DFT results

| crystal | system | theory | remark | ¹⁷O C_Q [MHz] | asymmetry η_Q of the quadrupole coupling tensor |
|---|---|---|---|---|---|
| low-density a-InGaZnO4 model with ρ = 5.24 g·cm⁻³ | O atom (bonded to 2 In and 1 Ga at 1.82 to 2.18 Å), pristine, quenched model 4 | r2SCAN | such values missed their lab check; a learned potential made the glass; the sign means little, as η is near 1 | 4.94 | 0.93 |